r2SCAN+U run on AgCoPuCl6 in P-31c, No. 163 finished: field gradient Vzz (Cl) = -7.88 ×10²¹ V/m², field gradient's asymmetry (Cl) = 0.74, quadrupole coupling size (Cl) = 15.6 MHz, highest NQR line (Cl) = 8.46 MHz